Sc3Co2Al4 (space group P-6), Zn substituting for Al (8-fold site), 1 in 12
functional: hybrid DFT (HSE06)
remark: doubtful: the cells may be in different spin or electronic states, so their differences needn't come from the stated change
electronic DOS in a window of about ±0.4 eV centered on the Fermi energy: 0.309 states/eV per atom
spin polarisation in the vicinity of the Fermi level: -6.22 %
total spin moment m<sub>s</sub> of the cell: 4.322 Bohr magnetons
largest on-site spin moment: 1.689 Bohr magnetons

In<sub>4</sub>BiSb<sub>3</sub>O<sub>8</sub> (space group No. 166)
functional: HSEsol
remark: doubtful
electronic DOS in a window of about ±0.4 eV centered on the Fermi energy: 0.141 states/eV per atom

L21 MnCo<sub>2</sub>Sn
functional: optB86b-vdW
electronic DOS in a window of about ±0.4 eV centered on the Fermi energy: 0.432 states/eV per atom
spin polarisation in the vicinity of the Fermi level: 48.80 %
largest on-site spin moment: 3.103 Bohr magnetons
experiment: ordered moment 3.6 μB (L2_1, for Mn)

intermetallic Ag<sub>3</sub>Cu<sub>2</sub>Al<sub>5</sub> (space group No. 8)
functional: PBEsol+D3(BJ)
electronic DOS in a window of about ±0.4 eV centered on the Fermi energy: 0.272 states/eV per atom

intermetallic EuCa<sub>2</sub>Pb<sub>4</sub> (space group No. 71)
functional: hybrid DFT (HSE06)
electronic DOS in a window of about ±0.4 eV centered on the Fermi energy: 0.399 states/eV per atom
spin polarisation in the vicinity of the Fermi level: 3.81 %
largest on-site spin moment: 7.038 Bohr magnetons

Sc6SbAs3S2 (space group P-1)
functional: hybrid DFT (HSE06)
electronic DOS in a window of about ±0.4 eV centered on the Fermi energy: 0.262 states/eV per atom

strontium copper oxide SrCu<sub>2</sub>O<sub>3</sub> (space group No. 65), substitutional carbon on the oxygen site (C<sub>O</sub>) (6-fold site), doped with 16.7% carbon
functional: DFT-PBEsol
electronic DOS in a window of about ±0.4 eV centered on the Fermi energy: 0.488 states/eV per atom

Zr4VCN4 (space group Cm), Sn substituting for Zr (site 4 of 4), 1 in 12
functional: DFT (r2SCAN)
electronic DOS in a window of about ±0.4 eV centered on the Fermi energy: 0.378 states/eV per atom

LuSc3Nb4Si4 (space group I4mm)
functional: DFT-PBEsol
electronic DOS in a window of about ±0.4 eV centered on the Fermi energy: 0.782 states/eV per atom
maximum zone-centre phonon frequency ω<sub>max</sub> of the modelled cell: 341.2 cm⁻¹

platinum copper germanide Pt<sub>2</sub>Cu<sub>5</sub>Ge (space group No. 55)
functional: DFT (r2SCAN)
electronic DOS in a window of about ±0.4 eV centered on the Fermi energy: 0.327 states/eV per atom

zirconium tantalum iridium silicide ZrTaIr<sub>2</sub>Si<sub>2</sub> (space group No. 11), substitutional germanium on the silicon site (Ge<sub>Si</sub>) (9-fold site), 1 of 8 replaced
functional: HSEsol
remark: doubtful: the cell isn't fully relaxed
electronic DOS in a window of about ±0.4 eV centered on the Fermi energy: 0.354 states/eV per atom

copper zinc tin oxide Cu<sub>2</sub>ZnSnO<sub>4</sub> (space group No. 25), substitutional aluminum on the zinc site (Al<sub>Zn</sub>), 1 of 4 replaced
functional: HSE06+D3(BJ)
remark: doubtful: the run may have ended in a false, metastable or unconverged electronic or spin state
electronic DOS in a window of about ±0.4 eV centered on the Fermi energy: 0.069 states/eV per atom
spin polarisation in the vicinity of the Fermi level: -95.45 %

intermetallic MnCo<sub>5</sub>Ni<sub>2</sub> (space group No. 123), neutral missing cobalt atom (v<sub>Co</sub>) (next to 8 Co and 4 Ni), 32-site supercell
functional: DFT-PBEsol
electronic DOS in a window of about ±0.4 eV centered on the Fermi energy: 1.368 states/eV per atom
spin polarisation in the vicinity of the Fermi level: -24.35 %
total spin moment m<sub>s</sub> of the cell: 45.11 Bohr magnetons
largest on-site spin moment: 2.658 Bohr magnetons

barium palladium nitride BaPdN (space group No. 131), substitutional oxygen on the nitrogen site (O<sub>N</sub>), 1 of 8 replaced
functional: rev-vdW-DF2
electronic DOS in a window of about ±0.4 eV centered on the Fermi energy: 0.479 states/eV per atom

intermetallic AgCu<sub>2</sub>Al<sub>4</sub> (space group No. 107), substitutional zinc on the copper site (Zn<sub>Cu</sub>) (next to 8 Al and 4 Cu), 1 of 10 replaced
functional: DFT-PBEsol
electronic DOS in a window of about ±0.4 eV centered on the Fermi energy: 0.346 states/eV per atom

intermetallic Mo<sub>2</sub>CrIr<sub>5</sub> (space group No. 38), neutral molybdenum antisite on the iridium site (Mo<sub>Ir</sub>) (site 2 of 3), 32-site supercell
functional: DFT (r2SCAN)
electronic DOS in a window of about ±0.4 eV centered on the Fermi energy: 0.693 states/eV per atom